Calculated properties

Pt9AuSn2 in P4/mmm, +3% biaxial strain in the (001) plane by DFT-PBEsol (remark: doubtful) -> strain energy per atom 14.44 meV/atom
RuAl2 in I4/mmm, -1.5% biaxial strain in the (100) plane by AM05 -> strain energy per atom 6.689 meV/atom, avg. in-plane stress (+ = tension) -5.264 GPa
Ta$_2$Mo$_9$ in C2/m, monoclinic, +1.5% shear strain between [001] and [010] by PET-OMat-S (machine-learned potential) -> strain energy per atom 1.011 meV/atom, shearing stress 1.318 GPa
Sr3Ga3Ge2TaO14 in P321, +3% biaxial strain in the (0001) plane, other dimensions held by r2SCAN+D3(BJ) -> strain energy per atom 15.78 meV/atom, avg. in-plane stress (+ = tension) 5.891 GPa